Calculated properties

crystal & case & theory & remark & on-site spring constant k$_{min}$ of manganese in the most compliant direction [eV/Å²] & intermediate principal on-site spring constant k$_{mid}$ of manganese [eV/Å²] & largest eigenvalue of the on-site force-constant matrix of Mn [eV/Å²] \\
\hline
elemental silicon & $\mathrm{Mn_{Si}}$ defect, defect charge +1, spin magnetic moment 2 μ$_B$ & DFT-PBEsol & from a small supercell, whose images affect the defect strongly; sensitive to a small gap between the defect's levels & 9.3 & 10.2 & 10.2 \\